{"formula": "IrCoSi", "sg": "P4/nmm, #129", "xc": "DFT-r2SCAN", "V/N [Å3/atom]": 12.4}
{"formula": "MnAg3Br6Cl2", "sg": "C2/m, #12", "xc": "r2SCAN+U+rVV10", "V/N [Å3/atom]": 25.6}